At the r²SCAN level, a Ga vacancy with added 3 H near the interface of amorphous Al2O3 on β-Ga2O3(-201) (site 2.3 Å deep in the β-Ga2O3 layer from interface 1) (remark: one site in one model; not checked against measurements) shows a binding energy (positive if bound) relative to 3 free H atoms (Fermi level at mid-gap of β-Ga2O3) of 14.17 eV and a binding energy (positive if bound) relative to 3 free H atoms (Fermi level at the CBM of β-Ga2O3) of 9.64 eV.